Simulation summary

| crystal | symmetry | system | method | remark | result |
|---|---|---|---|---|---|
| Ru(10-10) at a terrace loading of 1.1 O/nm² | - | etch step *RuO3 + *O → RuO4(g) (the Ru is an adatom, and takes O from the terrace), 0.92 nm² slab cell | r2SCAN+rVV10 | not checked against measurements; a higher saddle may lie on the way; its electronic state is in doubt; r2SCAN+rVV10's magnetism here may be an artefact; the saddle may be that of another motion | barrier for the reverse step, starting from the adsorbed products 0.60 eV |
| Al(N(CH3)2)(ads) + H(ads) → Al(ads) + HN(CH3)2(ads) on Ni2Al3(10-11) (Al termination) | - | - | optB88-vdW//rev-vdW-DF2 | the same calculation in rev-vdW-DF2 missed its lab check; the saddle is only one stage's, and another may be higher; DFT didn't follow the whole path | activation energy relative to the separately adsorbed reactants 1.67 eV |
| reactant complex of the gas-phase addition Nb((CH3)3CN)(N(CH3)2)3 + CH3OH → Nb((CH3)3CNH)(N(CH3)2)3(CH3O) | - | 2S+1 = 1 | PW6B95-D3(BJ)//ωB97X-D3(BJ) | not checked against measurements | enthalpy at 298 K with respect to the infinitely separated reactants -26.6 kJ mol⁻¹ |
| OH-terminated anatase TiO2(001) (4.7 terminal OH nm⁻²) | - | S atom (in SH; bonded to H, and to Ti of the surface; accepting an H bond from O) of the adsorbed product of the step OH* + H2S → SH* + H2O, surface coverage 0.78 nm⁻² | HSE06 ΔSCF on r2SCAN+rVV10 geometries | its lab check passed, but had no case like this; the real surface's full reconstruction is left out; the product may have lower forms | BE(S 2p3/2) relative to E_vac of the surface prior to adsorption (single-line experimental calibration) 167.50 eV |
| H-terminated Si(100)-(2×1) (one H per dimer atom) | - | etch step (*Si)2(*SiH)SiH + HCl(g) → (*Si)2SiHCl + *SiH2 (HCl breaking the Si-Si dimer bond; biaxially strained by +2%), A_cell = 1.23 nm² | rev-vdW-DF2//r2SCAN+rVV10 | r2SCAN+rVV10 missed its lab check on barriers | barrier height ΔE‡ above the adsorbed pre-reaction complex 1.26 eV; effective activation energy Ea,eff (greatest rise from any state to any later state) 1.26 eV |
| interstitial Ge near the interface of HfO2/SiO2 on Si0.75Ge0.25(001) strained to Si | - | 0.3 Å into the Si0.75Ge0.25 from interface 4, the lower (001) face of Si0.75Ge0.25 against SiO2, bonded to 3 Ge + 2 Si at charge +2, bonded to 1 Ge + 1 H + 1 Si at charge -1 | HSE06 | one site in one model; one charge is only metastable; the defect moves or rebonds away from this site; this method missed its lab check; includes rebonding | defect transition level above the valence band of Si0.75Ge0.25 for charge -1 → 0, without lattice relaxation after the transition 1.00 eV; ionic relaxation energy in charge state 0 after a vertical transition from charge state -1 0.45 eV; ΔQ = (Σ mi ΔR_i²)^½ between charge states 0 and -1 10.4 amu^½ Å |
| reaction TiCpCl3* + H* → TiCl3* + CpH* on Si/Ti-terminated Ti5Si3(0001) | - | - | rev-vdW-DF2 | this method puts whole depositions too far uphill; the program warned about an electronic state | reaction energy E_rxn, non-interacting separate adsorbates -0.50 eV |
| bare (111)-oriented aluminum surface | - | O atom (in OH; bonded to H, and to 2 Al of the surface) of the adsorbed product of the step H2O → OH* + H* (H2O dissociates at a bond to H), surface coverage 0.91 nm⁻² | r2SCAN ΔSCF on r2SCAN+rVV10 geometries | not checked against measurements; the product may have lower forms | EB(O 1s) + Φ(adsorbate-free surface) − EB(O 1s of O bonded to 2 H in gas-phase H2O) -3.83 eV; initial-state O 1s binding energy shift (vs. O bound to 2 H in gaseous H2O, work function of the adsorbate-free surface added) 1.03 eV; final-state (FS) term of the O 1s CLS (ref. O bound to 2 H in H2O gas, adsorbate-free surface WF added) -4.86 eV |
| hydroxylated h-La2O3(0001) (10.0 OH nm⁻²) | - | band of the symmetric La-O stretch of OH bonded to Hf and two La (mixed with the skeletal bend at Hf bonded to three Cl and three O; one mode per cell) at the reacting site after the step O-H* + HfCl4 → O-HfCl3* + HCl, 1.2 nm² per periodic cell | rev-vdW-DF2 | not checked against measurements; one of several forms of this termination; the product may have lower forms; less sure, as it couples to atoms that were held | out-of-plane IR intensity per cell 7.7 km/mol |
| elementary step Si3H8* ⟶ SiH3SiH2* + SiH3* on NbSi2(10-12) (Si termination) precovered with 7.8 CH3O/nm² | - | slab cell with a surface area of 1.53 nm² | rev-vdW-DF2 | this method missed its lab check on clean surfaces' barriers; the surface itself rearranges; an adsorbed state may be short-lived; it may split as it lands; only an estimate, as no saddle converged | forward activation barrier from the adsorbed reactant 2.63 eV |
| indium zinc oxide (amorphous, 1 In per 1 Zn) | - | Zn atom (bonded to 4 O; 3.33 Å from the defect) at an O vacancy holding two H (charge +2; as one H on metal and a hydroxyl; the missing O was bonded to 3 In and 1 Zn; nearest metals Zn at 1.8 Å, In at 2.2 Å, In at 2.3 Å, In at 2.8 Å and In at 3.0 Å) | HSE06 on r2SCAN geometries | such values missed their lab check; a learned potential made the glass; the sign means little, as η is near 1 | electric quadrupole interaction constant C_Q(⁶⁷Zn) -17.8 MHz |
| β-phase Si3N4 (10-10) surface functionalized with NH2 at 4.5 groups/nm² and NH at 4.5 groups/nm² | - | etch step (*N)3Si(NH2) + HF(g) + NH3(g) → (*N)3SiF + NH3(g) + NH3(g) (HF replacing NH2, with NH3 as the proton's relay), A_cell = 1.32 nm² | transition-state theory on rev-vdW-DF2//r2SCAN+rVV10 | r2SCAN+rVV10 missed its lab check on barriers | log10 of the rate constant in s⁻¹ for reaction from the adsorbed state at 25 °C 0.0; log10 of the rate constant in s⁻¹ for reaction from the adsorbed state at 250 °C 6.1; log10 of the rate constant in s⁻¹ for reaction from the adsorbed state at 600 °C 9.4 |
| α-cristobalite SiO2(101) with 4.9 single silanols per nm² | - | band of the Si-O stretch of OH bonded to Si (mixed with the bend of OH bonded to Si; motion of the slab's own bonds; the lower in wavenumber of 2 such; 3 modes per cell) at the reacting site before the step Al-O-H* + HfCl4 → Al-O-HfCl3* + HCl (earlier: AlMe3 monomer binds at O-H and loses Me as CH4, then H2O replaces the grafted group's Me with OH, releasing CH4 (twice)), 1.6 nm² cell | PBEsol | - | average length of the stretching bonds 1.645 Å |
| N vacancy plus Cl close to the interface between Al2O3 and the (0001) face of Al0.25Ga0.75N | - | 1.5 Å from the Al2O3/Ga-face Al0.25Ga0.75N(0001) interface (interface 1), on the Al0.25Ga0.75N side | HISS | one site in one model; not checked against measurements | Cl binding energy at fixed charge state q = 0 (free-atom reference, positive = bound) 1.28 eV; Eb vs. free Cl atom (EF = Ec of Al0.25Ga0.75N, > 0 if bound) 0.57 eV |
| bare TiN(100) | - | reaction N2H4 → NHNH2* + H* (dissociative adsorption), 1.16 nm² cell | r2SCAN+rVV10 | its electronic state is in doubt | TS bond length of the H–N bond that is cleaved 1.41 Å; lower bound on the imaginary frequency of the transition state 633 1/cm |
| zircon (ZrSiO4) | - | (Vac_O–P_Si) defect complex, charge 0, spin 1/2, about Cs symmetry, nucleus: Si with 4 O at 1.63 Å, 3.62 Å from the atom with the most spin | HSE06 | the isotropic part lacks core polarization | isotropic part of the ²⁹Si hyperfine tensor -28.9 MHz; A_dip(²⁹Si) (A∥ = A_iso + 2A_dip) -0.86 MHz |
| clean rutile SnO2(110) | - | ordered monolayer of the carboxylic acid C12H24O3 (R-COOH → RCOO* + H*, R = 11-hydroxyundecyl, H* on a surface anion) | BEEF-vdW on rev-vdW-DF2 geometries | this kind of calculation missed its lab check; sensitive to the slab's thickness; at one density or more, not every molecule is bonded to the surface; at one density or more, protons moved, so the layer isn't quite the equation's product | most favourable monolayer density in terms of energy per molecule (of 2.33, 3.11 and 4.66) 2.33 molecules/nm² |
| uncoated wurtzite-phase ZnO (10-10) | - | ordered monolayer of the carboxylic acid C13H10O2 (R-COOH → RCOO* + H*, R = biphenyl-4-yl, H* on a surface anion), 2.39 molecules/nm², 2 per cell | BEEF-vdW on rev-vdW-DF2 geometries | this kind of calculation missed its lab check; such changes were mostly too negative | coating-induced vacuum level shift without band bending -0.82 eV |
| a single W adatom on Mo(110) with Cr in a quarter of its top layer | - | - | PBEsol | not checked against measurements; the added element's arrangement is assumed | Ed (hopping, easiest direction) 1.309 eV; Ea for exchange with a surface atom 1.632 eV |
| Mg-Ti co-doped wurtzite AlN with 8.33% Mg and 8.33% Ti on the cation sites | - | (0001) film, equibiaxial strain -2%, one SQS realization (Al40Mg4Ti4N48), lowest unconstrained path found for polarization switching in 48 f.u. | r2SCAN+rVV10 | not checked against measurements | ferroelectric switching energy barrier 88.0 meV per formula unit |
| H3O⁺-mediated Si–C bond hydrolysis in Si(OH)3–CH3 (low-k SiCOH cluster model) in aqueous solution | - | no further explicit waters, etchant at 1 mol/L, direct path with no adduct | DLPNO-CCSD(T)/CBS//B3LYP-D4 plus ωB97M-V/SMD solvation | this method missed its lab check; a structure keeps a stray imaginary mode; with so few waters the barrier may be far off | overall free-energy barrier ΔG‡ (25 °C, largest climb from the reactants or any earlier minimum) 134.1 kJ mol⁻¹; common logarithm of the transition-state theory (TST) rate per bond per second in 1 molar etchant at 25 °C -10.7 |
| freestanding 1T-HfS2 monolayer with one Hf adatom | - | - | HSE06 | such values missed their lab check | E(+1/+2) - E_VBM 1.09 eV; E_CBM - E(+1/+2) 1.09 eV; position of the +2/+1 defect transition level relative to E_vac -5.97 eV; E(0/+1) - E_VBM 1.45 eV; E_CBM - E(0/+1) 0.73 eV; position of the +1/0 defect transition level relative to E_vac -5.60 eV |
| indium gallium oxide (amorphous, 1 In per 1 Ga) | - | O atom (bonded to 1 In and 2 Ga at 1.84 to 2.14 Å), melt-quench model no. 8, without defects | HSE06 on r2SCAN geometries | such values missed their lab check; a learned potential made the glass | ¹⁷O quadrupolar coupling constant C_Q 5.36 MHz |
| α-Al2O3 | R-3c | Ca on Al's site next to Si on Al's site, charge +1, spin 1/2, about C1 symmetry, nucleus: Si with 6 O at 1.80 to 1.84 Å, part of the defect, 5.28 Å from the atom with the most spin | DD-PBE0 on HSE06 geometries | - | integrated spin magnetization in the atom's Voronoi volume 0.000 electrons |